Task: estimate the DFT-PBEsol result for AgTmS2 (R-3m) (on the lattice of KTmS2).
Answer: mean distance to the nearest neighbour 2.858 Å and mean distance from the Ag site to its 6 nearest neighbours 3.046 Å

Task: estimate the DFT-r2SCAN result for triclinic FeWO₄ (P-1, #2) (constrained to the CuWO₄ lattice).
Answer: mean distance to the nearest neighbour 1.865 Å and mean distance from the Fe site to its 4 nearest neighbours 2.019 Å

Q: What does DFT-r2SCAN give for trigonal HfWNbC₃ (P3m1, #156) (constrained to the TiWNbC₃ lattice)?
A: The mean distance to the nearest neighbour is 2.182 Å and the mean distance from the Hf site to its 6 nearest neighbours is 2.232 Å.

Q: What does HSE06+D3 give for orthorhombic HfS₃ (Cmcm, #63) (+2% equibiaxial strain in (010), other strain components zero)?
A: The mean distance to the nearest neighbour is 2.318 Å, the shortest distance from S to its first shell of neighbours is 2.057 Å and the longest distance from S to its first shell of neighbours is 2.735 Å.

Task: estimate the DFT-HSE06 result for orthorhombic Tl₂Ni₃Se₄ (Fmmm, #69) (shear strain of +1.2% between the [010] and [100] directions).
Answer: mean distance to the nearest neighbour 2.580 Å, shortest distance from Tl to its first shell of neighbours 3.490 Å and longest distance from Tl to its first shell of neighbours 3.899 Å

Task: estimate the DFT-r2SCAN result for orthorhombic In₇P₃As₃Sb (Imm2, #44) (shear strain of +3.38% between the [100] and [001] directions).
Answer: mean distance to the nearest neighbour 2.606 Å, shortest distance from As to its first shell of neighbours 2.624 Å and longest distance from As to its first shell of neighbours 2.658 Å

Q: What does DFT-r2SCAN give for FeB2 (Pmmn) (on the lattice of RuB2)?
A: The mean distance to the nearest neighbour is 1.943 Å and the mean distance from the Fe site to its 8 nearest neighbours is 2.184 Å.

Task: estimate the DFT-HSE06 result for orthorhombic Li₆TaBiO₈ (Fmm2, #42) (uniaxially strained by -3% along [010], zero transverse strain).
Answer: mean distance to the nearest neighbour 1.961 Å, shortest distance from Bi to its first shell of neighbours 1.994 Å and longest distance from Bi to its first shell of neighbours 2.178 Å

Task: estimate the DFT-r2SCAN result for TaHgCu (P4/nmm) (on the lattice of TaAgCu).
Answer: mean distance to the nearest neighbour 2.708 Å and mean distance from the Hg site to its 12 nearest neighbours 2.891 Å

Q: What does DFT-PBEsol give for orthorhombic PtCd₄ (Ccce, #68) (constrained to the PtSn₄ lattice) (remark: doubtful)?
A: The mean distance to the nearest neighbour is 2.714 Å and the mean distance from the Cd site to its 2 nearest neighbours is 2.739 Å.

Task: estimate the DFT-PBEsol result for tetragonal CoNi₅Cu₄ (P4/mmm, #123) (uniaxially strained by -2.4% along [100], zero transverse strain).
Answer: mean distance to the nearest neighbour 2.410 Å, shortest distance from Ni to its first shell of neighbours 2.410 Å and longest distance from Ni to its first shell of neighbours 2.492 Å

Task: estimate the DFT-HSE06 result for monoclinic Ba₃MoO₆ (C2/m, #12) (shear strain of +6.75% between the [100] and [010] directions).
Answer: mean distance to the nearest neighbour 2.124 Å, shortest distance from Mo to its first shell of neighbours 1.906 Å and longest distance from Mo to its first shell of neighbours 1.936 Å

Q: What does DFT-r2SCAN give for orthorhombic MoAg (Pmma, #51) (constrained to the MoPt lattice)?
A: The mean distance to the nearest neighbour is 2.635 Å and the mean distance from the Ag site to its 12 nearest neighbours is 2.787 Å.

Q: What does DFT-r2SCAN give for TiPd2 (I4/mmm) (+3% uniaxial strain along [100], other dimensions held)?
A: The mean distance to the nearest neighbour is 2.703 Å, the shortest distance from Pd to its first shell of neighbours is 2.703 Å and the longest distance from Pd to its first shell of neighbours is 3.346 Å.

Q: What does DFT-r2SCAN give for α-PbO2 (Pbcn) (-2.4% uniaxial strain along [100], other dimensions held)?
A: The mean distance to the nearest neighbour is 2.123 Å, the shortest distance from Pb to its first shell of neighbours is 2.123 Å and the longest distance from Pb to its first shell of neighbours is 2.221 Å.

Task: estimate the DFT-r2SCAN result for ScIr2Ga (Fm-3m).
Answer: mean distance to the nearest neighbour 2.694 Å, lattice constant a 6.222 Å and mean distance from the Ga site to its 8 nearest neighbours 2.694 Å

Q: What does DFT-PBEsol give for trigonal Mg₃Pb₃Se₅Te (P3m1, #156) (constrained to the Mg₃Hg₃Se₅Te lattice)?
A: The mean distance to the nearest neighbour is 2.624 Å and the mean distance from the Pb site to its 4 nearest neighbours is 2.857 Å.

Task: estimate the r2SCAN+D3(BJ) result for orthorhombic GaAlSe₃ (Cmc2₁, #36) (uniaxially strained by +2% along [001], zero transverse strain).
Answer: mean distance to the nearest neighbour 2.420 Å, shortest distance from Se to its first shell of neighbours 2.380 Å and longest distance from Se to its first shell of neighbours 2.740 Å

Q: What does DFT-PBEsol give for monoclinic CrPtPdNi (P2/m, #10) (+1.6% equibiaxial strain in (010), other strain components zero)?
A: The mean distance to the nearest neighbour is 2.661 Å, the shortest distance from Pt to its first shell of neighbours is 2.661 Å and the longest distance from Pt to its first shell of neighbours is 2.716 Å.

Q: What does DFT-r2SCAN give for monoclinic Ta₅Ag₃ (C2/m, #12) (constrained to the Mo₅Ag₃ lattice)?
A: The mean distance to the nearest neighbour is 2.645 Å.

Q: What does DFT-PBEsol give for orthorhombic BaCu₂O₃ (Cmmm, #65)?
A: The mean distance to the nearest neighbour is 2.020 Å, the lattice constant a is 3.975 Å, the lattice constant b is 11.48 Å, the lattice constant c is 3.872 Å and the mean distance from the Ba site to its 8 nearest neighbours is 2.777 Å.

Task: estimate the DFT-PBEsol result for rhombohedral SnBi₂PbO₆ (R3, #146) (constrained to the FeBi₂PbO₆ lattice).
Answer: mean distance to the nearest neighbour 2.133 Å and mean distance from the Sn site to its 6 nearest neighbours 2.066 Å

Q: What does DFT-r2SCAN give for orthorhombic SrCaZnS₃ (Cmcm, #63) (constrained to the BaCaZnS₃ lattice)?
A: The mean distance to the nearest neighbour is 2.566 Å and the mean distance from the Sr site to its 6 nearest neighbours is 3.145 Å.

Task: estimate the DFT-HSE06 result for Cd4MgHgBe2Te8 (Imm2) (+2.4% shear strain between [001] and [010]).
Answer: mean distance to the nearest neighbour 2.635 Å, shortest distance from Te to its first shell of neighbours 2.474 Å and longest distance from Te to its first shell of neighbours 2.876 Å